{"compound": "clean W(110) surface", "system": "band of the Si-C stretch of CH3 bonded to Si (one mode per cell) at the reacting site after the step SiMe3(NMe2) → SiMe3* + NMe2*, 1.1 nm² cell", "method": "GGA-PBEsol", "remark": "not checked against measurements; the product may have lower forms", "infrared intensity (per cell, field normal to the surface) [km/mol]": 1.5}
{"compound": "SiO₂ (amorphous, surface OH: 4.1 nm⁻²)", "system": "band of the O-H stretch of weakly hydrogen-bonded OH bonded to Si (one mode per cell) at the reacting site before the step O-H* + (O)2MoCl3* → (O)3MoCl2* + HCl (earlier: MoCl5 binds at O-H and loses Cl as HCl, then the grafted group loses Cl as HCl to another O-H), 1.5 nm² cell", "method": "r2SCAN+rVV10", "remark": "not checked against measurements; one small patch, and a learned potential made the glass; noisy force constants", "infrared intensity (per cell, field normal to the surface) [km/mol]": 54}
{"compound": "β-Si3N4(0001) with 6.0 NH2 and 6.0 NH per nm²", "system": "band of the Si-N stretch of NH2 bonded to Si (mixed with the motion of the slab's own bonds; 4 modes per cell) at the reacting site before the step N-H* + HfCl4 → N-HfCl3* + HCl, 1.5 nm² cell", "method": "GGA-PBEsol", "remark": "not checked against measurements", "infrared intensity (per cell, field normal to the surface) [km/mol]": 48}
{"compound": "hydroxylated monoclinic HfO₂(1̄11) with terminal and bridging OH densities of 2.3 and 2.3 nm⁻² respectively", "system": "band of the symmetric Si-Cl stretch of Cl bonded to Si (mixed with the Hf-O stretch of O bonded to three Hf and Si; skeletal bend at Si bonded to two Cl, two O and Si; the lower in wavenumber of 2 such; one mode per cell) at the reacting site after the step O-H* + Si2Cl6 → O-Si(SiCl3)Cl2* + HCl (SiCl3 = trichlorosilyl), 1.3 nm² cell", "method": "rev-vdW-DF2", "remark": "not checked against measurements; the product may have lower forms", "infrared intensity (per cell, field normal to the surface) [km/mol]": 13}
{"compound": "hydroxylated α-Al₂O₃(11̄02) surface with 4.1 terminal and 4.1 bridging OH groups per nm²", "system": "band of the O-H stretch of weakly hydrogen-bonded OH bonded to Al (one mode per cell) at the reacting site after the step O-H* + HfCl4 → O-HfCl3* + HCl, 1.2 nm² cell", "method": "GGA-PBEsol", "remark": "not checked against measurements; the product may have lower forms", "infrared intensity (per cell, field normal to the surface) [km/mol]": 13}
{"compound": "adsorbate-free Si(001)-(2x1)", "system": "band of the rock of CH3 bonded to Ge (mixed with the scissor of GeH2 bonded to C and Si; the lower in wavenumber of 2 such; one mode per cell) at the reacting site after the step GeH3CH3(g) → GeH2CH3* + H* (at the two atoms of one dimer (bare Si and bare Si)), 2.4 nm² cell", "method": "r2SCAN+rVV10", "remark": "not checked against measurements; the product may have lower forms", "infrared intensity (per cell, field normal to the surface) [km/mol]": 57}
{"compound": "InGaZnO₄ (amorphous, surface OH: 6.9 nm⁻²)", "system": "band of the bend of OH bonded to Ga and In (the highest in wavenumber of 4 such; one mode per cell) at the reacting site before the step O-H* + WF6 → O-WF5* + HF, 1.2 nm² cell", "method": "GGA-PBEsol", "remark": "not checked against measurements; one small patch, and a learned potential made the glass", "infrared intensity (per cell, field normal to the surface) [km/mol]": 5.7}
{"compound": "bare Mo(110)", "system": "band of the rock of CH3 bonded to C (mixed with the wag of CH2 bonded to C and three Mo; C-C stretch of CH3 bonded to C; the higher in wavenumber of 2 such; one mode per cell) at the reacting site before the step Et* → CH2=CH2* + H* (earlier: Et is adsorbed alone), 1.1 nm² cell", "method": "GGA-PBEsol", "remark": "not checked against measurements", "infrared intensity (per cell, field normal to the surface) [km/mol]": 0.1}
{"compound": "hydroxylated monoclinic ZrO2(001), with 7.5 bridging OH per nm²", "system": "band of the symmetric Mo-O stretch of O bonded to Mo and two Zr (mixed with the skeletal bend at Zr bonded to seven O; skeletal bend at Zr bonded to six O; one mode per cell) at the reacting site after the step O-H* + MoO2Cl2 → O-MoO2Cl* + HCl, 1.1 nm² cell", "method": "GGA-PBEsol", "remark": "not checked against measurements; the product may have lower forms; less sure, as it couples to atoms that were held; rough, from few k-points", "infrared intensity (per cell, summed over both in-plane directions) [km/mol]": 430}
{"compound": "bare Ru(0001)", "system": "band of the antisymmetric deformation of CH3 bonded to Ru and Si (the lower in wavenumber of 2 such; 2 modes per cell) at the reacting site before the step Cl* + SiMe3* → SiMe3Cl (earlier: SiMe3Cl dissociates at its bond to Cl), 1.0 nm² cell", "method": "GGA-PBEsol", "remark": "not checked against measurements", "infrared intensity (per cell, field normal to the surface) [km/mol]": 0.2}
{"compound": "clean Rh(111) surface", "system": "band of the rock of CH3 bonded to C (mixed with the twist of CH2 bonded to C and Rh; the 4th highest in wavenumber of 4 such; one mode per cell) at the reacting site after the step ZnEt2 → ZnEt* + Et*, 1.0 nm² cell", "method": "GGA-PBEsol", "remark": "not checked against measurements; the product may have lower forms", "infrared intensity (per cell, field normal to the surface) [km/mol]": 0.1}
{"compound": "clean Ag(111) surface", "system": "band of the skeletal bend at N bonded to two Ag and two C (mixed with the rock of CH3 bonded to N; one mode per cell) at the reacting site after the step SiMe3(NMe2) → SiMe3* + NMe2*, 1.2 nm² cell", "method": "r2SCAN+rVV10", "remark": "not checked against measurements; the product may have lower forms", "infrared intensity (per cell, field normal to the surface) [km/mol]": 0.1}